compound	symmetry	case	method	result
LaY2TiO	P4/mmm	on the lattice of LaY2ZrO	r2SCAN	N(E) within ~0.2 eV of EF 0.981 states/eV per atom; degree of spin polarisation around EF -13.46 %; maximum site-projected spin moment 1.672 μB
Ag2GeTe3	Imm2	-	LDA	N(E) within ~0.2 eV of EF 0.217 states/eV per atom
FePtCu2	P4mm	on the lattice of FeNiCu2	PBEsol	N(E) within ~0.2 eV of EF 0.617 states/eV per atom; average Fermi velocity 4.644 10⁵ m/s; degree of spin polarisation around EF -26.25 %; maximum site-projected spin moment 2.379 μB
NbCo5	P-62m	-	PBEsol	N(E) within ~0.2 eV of EF 1.060 states/eV per atom; degree of spin polarisation around EF -28.14 %; Hill-averaged shear modulus GH 105.2 GPa; Hill-averaged Young's modulus 275.8 GPa; elastic stiffness coefficient c11 370.6 GPa; elastic stiffness coefficient c12 194.8 GPa